At the hybrid DFT (HSE06) level, P on Ca's site in CaF2 in Fm-3m (remark: this charge state isn't settled) shows an off-centre displacement of the P atom at charge +1 of 0.02 Å and an off-centre displacement of the P atom at charge 0 of 0.18 Å.